Simulation summary

HSE06+SOC gives holes in Pb5I2F8 (R3m) a largest ratio of power factor to scattering time at 300 K of 3.0 ×10¹⁰ W/(m K² s), a largest ratio of power factor to scattering time at 600 K of 8.7 ×10¹⁰ W/(m K² s) and a largest ratio of power factor to scattering time at 900 K of 16 ×10¹⁰ W/(m K² s).
r2SCAN predicts that the 193Ir Mössbauer spectrum of La2RhIrAs2O2 (P-4m2) has a Mössbauer quadrupole splitting of iridium of 0.34 mm/s, an iridium electric field gradient (V_zz) of 2.20 ×10²¹ V/m² and a η_Q(Ir) of 0.00.
r2SCAN gives orthorhombic CsCdP3O9 (Pnma) (at T = 300 K) a percentage contribution of four-phonon processes to the scattering of heat-carrying phonons of 7 and a percentage contribution of tunneling to thermal conductivity of 34.
r2SCAN gives the Mössbauer signal from 197Au nuclei in hexagonal MnAuAl (P63/mmc) a Mössbauer quadrupole splitting of gold of 2.11 mm/s, a gold electric field gradient (V_zz) of 19.8 ×10²¹ V/m² and a η_Q(Au) of 0.18.
r²SCAN with HSE06 band edges gives V on Mg's site in BaMg(CO3)2 (R-3c) (in the growth that favours it most) an E_f(q = -3, E_F = E_VBM) of 18.65 eV.
r²SCAN+rVV10 gives monoclinic AuAsTe4 (C2/m) a universal anisotropy factor A_U of 2.2.
r²SCAN+SOC predicts that orthorhombic Sc3Fe2Si3 (Cmcm) has an orbital magnetic moment of iron with spins along the b axis of 0.050 Bohr magnetons and a Fe orbital moment for magnetization along the c axis of 0.047 Bohr magnetons.
r2SCAN predicts that the Mössbauer signal from 193Ir nuclei in rhombohedral Sc4MgIr2Cu (R-3m) has a Mössbauer quadrupole splitting of iridium of -0.22 mm/s, an iridium electric field gradient (V_zz) of -1.40 ×10²¹ V/m² and a η_Q(Ir) of 0.00.
r²SCAN+rVV10 gives rhombohedral Ba2MgAu (R3m) a Bader partial charge averaged over Ba sites of 0.80 e, a Bader partial charge averaged over Mg sites of 0.85 e and a Bader partial charge averaged over Au sites of -2.44 e.
r2SCAN gives the Mössbauer signal from 193Ir nuclei in tetragonal La2Mn3IrSi4 (P-4m2) a Mössbauer quadrupole splitting of iridium of -0.61 mm/s, an iridium electric field gradient (V_zz) of -3.97 ×10²¹ V/m² and a η_Q(Ir) of 0.00.
r²SCAN+rVV10 gives the Mössbauer signal from 197Au nuclei in orthorhombic KZnAuSe2 (Cmme) a Mössbauer quadrupole splitting of gold of -4.99 mm/s, a gold electric field gradient (V_zz) of -43.3 ×10²¹ V/m² and a η_Q(Au) of 0.74.
r2SCAN predicts that the Mössbauer signal from 189Os nuclei in monoclinic Tl2U3OsO12 (Cm) has an Os quadrupole coupling constant of 0.97 mm/s, an osmium electric field gradient (V_zz) of 1.37 ×10²¹ V/m² and a η_Q(Os) of 0.59.